First-principles data

Formula, Symmetry, Case, Method, Remark, Result
tetragonal ZnMgBa2Ge2, P-4m2, -, DFT-PBEsol, -, density of states within about 0.4 eV of the Fermi energy 0.196 states/eV per atom; frequency of the highest optical mode at Γ in the computed cell 266.0 1/cm; formation energy referenced to the P4/nmm phases of BaMgGe and BaZnGe 9.713 meV atom⁻¹
WCrMo, Fmm2, -, DFT-HSE06, -, density of states within about 0.4 eV of the Fermi energy 0.441 states/eV per atom; frequency of the highest optical mode at Γ in the computed cell 355.6 1/cm; formation energy referenced to the I4/mmm phases of WCr2 and WMo2 30.64 meV atom⁻¹
Ti5HfN6, P-3m1, -, r2SCAN+SOC, -, density of states within about 0.4 eV of the Fermi energy 0.388 states/eV per atom
Ti4V4C3N, I4mm, -, BEEF-vdW, -, density of states within about 0.4 eV of the Fermi energy 0.718 states/eV per atom
orthorhombic Ru2La2SiGe, Imma, -, DFT (LDA), -, density of states within about 0.4 eV of the Fermi energy 0.701 states/eV per atom
trigonal Sn2Ta2S7Se, P3m1, "ε_[11-20] = -1.5%, uniaxial", r2SCAN+D3(BJ), -, "density of states within about 0.4 eV of the Fermi energy 0.293 states/eV per atom; strain energy 2.032 meV atom⁻¹; uniaxial stress (+ tensile, − compressive) -2.115 GPa"
monoclinic Cu3SbTe4, C2/m, -, MS0, -, density of states within about 0.4 eV of the Fermi energy 0.404 states/eV per atom
NiSn, P63/mmc, -, DFT (LDA), -, density of states within about 0.4 eV of the Fermi energy 0.493 states/eV per atom
Ta2Ni4Al3Ge3, I4/mmm, -, DFT (LDA), -, density of states within about 0.4 eV of the Fermi energy 0.341 states/eV per atom
orthorhombic Co2ScCSi, Fmm2, -, r2SCAN+rVV10, -, density of states within about 0.4 eV of the Fermi energy 0.467 states/eV per atom
monoclinic CuBSe2, C2/m, -, DFT-HSE06, -, density of states within about 0.4 eV of the Fermi energy 0.161 states/eV per atom
trigonal Au9Pd2Li, P-3m1, -, LDA (VWN), -, density of states within about 0.4 eV of the Fermi energy 0.338 states/eV per atom
orthorhombic Sn4Rh4CaSr, Cmmm, -, rev-vdW-DF2, -, density of states within about 0.4 eV of the Fermi energy 0.467 states/eV per atom; frequency of the highest optical mode at Γ in the computed cell 216.9 1/cm; formation energy referenced to the I4/mmm phases of SrRh2Sn2 and CaRh2Sn2 1.596 meV atom⁻¹
Mn2Pd3Cu, P4/mmm, -, DFT (LDA), -, density of states within about 0.4 eV of the Fermi energy 0.521 states/eV per atom; highest spin magnetic moment among all atomic sites 3.427 μ_B
monoclinic In3Sc6CdMg2, C2/m, +2.4% isotropic strain within the (100) plane, WC, -, density of states within about 0.4 eV of the Fermi energy 0.918 states/eV per atom
trigonal Mo2Ti3Ge3C8, P3m1, -, BEEF-vdW, -, density of states within about 0.4 eV of the Fermi energy 0.355 states/eV per atom
1T-PdSe2, -, -, DFT-r2SCAN, -, density of states within about 0.4 eV of the Fermi energy 0.372 states/eV per atom
orthorhombic Ru3Co3Ta2, Fmmm, -, DFT-PBEsol, -, density of states within about 0.4 eV of the Fermi energy 1.069 states/eV per atom; polycrystalline shear modulus in the Voigt-Reuss-Hill approximation 136.2 GPa; VRH-averaged elastic modulus E 352.8 GPa; frequency of the highest optical mode at Γ in the computed cell 272.1 1/cm; formation energy referenced to the Pm-3m phases of TaCo3 and TaRu3 24.09 meV atom⁻¹; ν (Hill average) 0.295
BaPd2Sn2, P-1, -, DFT-PBEsol, -, density of states within about 0.4 eV of the Fermi energy 0.530 states/eV per atom
tetragonal AlLaCa2O, P4/mmm, -, DFT-HSE06, -, density of states within about 0.4 eV of the Fermi energy 0.194 states/eV per atom
trigonal TiHf3Se5Te3, P3m1, at 2 GPa, rVV10, -, density of states within about 0.4 eV of the Fermi energy 0.332 states/eV per atom
triclinic AgSb2F12, P-1, -, DFT (LDA), -, density of states within about 0.4 eV of the Fermi energy 0.255 states/eV per atom
monoclinic Ni6Rh3Sc2Y, C2/m, -, DFT-PBEsol, -, density of states within about 0.4 eV of the Fermi energy 1.096 states/eV per atom; spin polarization near EF -16.69 %; polycrystalline shear modulus in the Voigt-Reuss-Hill approximation 70.98 GPa; VRH-averaged elastic modulus E 186.7 GPa; frequency of the highest optical mode at Γ in the computed cell 269.8 1/cm; highest spin magnetic moment among all atomic sites 0.331 μ_B
trigonal In2TiZrSc2, P-3m1, -, LDA (VWN), -, density of states within about 0.4 eV of the Fermi energy 1.163 states/eV per atom; spin polarization near EF 6.78 %; highest spin magnetic moment among all atomic sites 1.121 μ_B
orthorhombic Ta3W, Immm, -, r2SCAN+SOC, -, density of states within about 0.4 eV of the Fermi energy 1.062 states/eV per atom
Nb8AsP7, Cmm2, -, r2SCAN+SOC, -, density of states within about 0.4 eV of the Fermi energy 0.227 states/eV per atom
Nb3WO8, Pm-3m, +1.6% uniaxial strain along [111], DFT-HSE06, -, "density of states within about 0.4 eV of the Fermi energy 0.707 states/eV per atom; strain energy 0.293 meV atom⁻¹; uniaxial stress (+ tensile, − compressive) 1.623 GPa"
hexagonal NaSe, P-62m, -, DFT-r2SCAN, -, density of states within about 0.4 eV of the Fermi energy 0.360 states/eV per atom
hexagonal GaAuHf, P-6m2, -, r2SCAN+SOC, doubtful: it relaxed to a cell whose proportions differ from the given one's by over 8%, density of states within about 0.4 eV of the Fermi energy 0.261 states/eV per atom
hexagonal Hf3WS8, P-6m2, -, DFT (LDA), -, density of states within about 0.4 eV of the Fermi energy 0.247 states/eV per atom
cubic CdZn3O4, Pm-3m, -, vdW-DF3-opt2, -, density of states within about 0.4 eV of the Fermi energy 0.075 states/eV per atom; polycrystalline shear modulus in the Voigt-Reuss-Hill approximation 57.95 GPa; VRH-averaged elastic modulus E 155.6 GPa; frequency of the highest optical mode at Γ in the computed cell 526.4 1/cm; ν (Hill average) 0.342; longitudinal wave speed cL in a polycrystal 5.838 km s⁻¹
β-tin Ge, -, -, HISS, -, density of states within about 0.4 eV of the Fermi energy 0.325 states/eV per atom